Sr8RhAu2In (space group P2/m)
functional: r2SCAN
nearest neighbours (Sr–Rh): 2.92 Å
nearest neighbours (Sr–Au): 3.12 Å
nearest neighbours (Sr–In): 3.29 Å

Ca2Ir (space group I4/mcm)
functional: r2SCAN
nearest neighbours (Ca–Ir): 2.98 Å

trigonal Nb$_{3}$V$_{8}$Au (space group P3m1, No. 156)
functional: r2SCAN
nearest neighbours (V–V): 2.46 Å
nearest neighbours (Nb–V): 2.91 Å
nearest neighbours (V–Au): 2.91 Å

Cu6TiMoSe8 (space group P-42m)
functional: r2SCAN
nearest neighbours (Cu–Se): 2.40 Å
nearest neighbours (Mo–Se): 2.40 Å
nearest neighbours (Ti–Se): 2.43 Å